Computed values

Crystal; Symmetry; Case; Functional; Average outward displacement of the defect's nearest neighbors [angstrom]; Maximum host-atom displacement [angstrom]
Ti3Pt5; P4/mmm; neutral Pt vacancy (next to 5 Pt and 5 Ti), 32-atom cell; r2SCAN; -0.070; 0.216
HgZn4Te5; I-4m2; neutral Zn vacancy (site 1 of 2), 30-atom cell; r2SCAN; -0.093; 0.121
AlIn6P6As; R3m; neutral P vacancy (site 2 of 6), 42 atoms/cell; r2SCAN; -0.308; 0.590
Ga4HgAs4S; Cm; neutral As vacancy (site 4 of 4), 30 atoms/cell; r2SCAN; -0.186; 0.446